Simulation summary

Crystal & System & Functional & Remark & Atomic s spin population ρs in the PAW sphere [electrons] & p-electron spin moment of the atom within its PAW sphere [electrons] & Local d spin magnetization in the PAW sphere [electrons] \\
\hline
amorphous InGaZnO4 of low density (4.75 g/cm³) & In atom (neighbours O at 2.06, 2.09, 2.18, 2.20 and 2.23 Å; nearest metal Zn at 2.95 Å; 6.76 Å from the defect) at an O vacancy with one H 3.1 Å away (charge 0; as H on metal; the missing O was bonded to 1 In, 1 Ga and 1 Zn; the metals nearest to the vacant site are In at 1.7 Å, Zn at 2.2 Å, Zn at 3.2 Å, In at 3.4 Å and Ga at 3.4 Å) & HSE06 on r2SCAN geometries & a learned potential made the glass; this form is never the stable one in HSE06 & 0.001 & 0.000 & 0.000 \\